DFT results

Crystal, Symmetry, Case, Method, Remark, Magnetization M [μB/atom]
(101̄0)-oriented hexagonal CrRh₂ surface, "P6̄2m, hexagonal", film thickness 6.1 Å, r²SCAN, doubtful, 0.70